Simulation summary

PBEsol gives Re substituting for Pd (site 1 of 2) in D022 NbPd3 (I4/mmm) (1 in 27) a substitution energy E_sub of 1.36 eV.

LDA gives Se substituting for Ta (SeTa) in wolframite-type scandium orthotantalate (#13) (on 1 of 4 sublattice sites) (remark: doubtful: it includes the strain energy of another functional's geometry) a substitution energy E_sub of 9.31 eV.

BEEF-vdW predicts that Mn substituting for Hg (MnHg) in wurtzite-stannite Cu2HgSiS4 (on 1 of 4 sublattice sites) (remark: doubtful: it includes the strain energy of another functional's geometry) has a substitution energy E_sub of -1.42 eV.

HSE06 gives Hf substituting for Sc (HfSc) in Sc2IrAl (#225) (on 1 of 16 sublattice sites) a substitution energy E_sub of 0.36 eV.